Calculated properties

Compound	Space group	Case	Theory	Lowest optical phonon at the zone centre (negative if imaginary) [cm⁻¹]
Ca₂Au₂PSb	P3m1	at a pressure of 3 GPa	HSE06 hybrid DFT	55.46